{"compound": "Na3LiS4", "space_group": "P-3m1", "system": "-2.4% biaxial strain in the (0001) plane", "method": "LDA", "mean electron mass [m_e]": 0.49}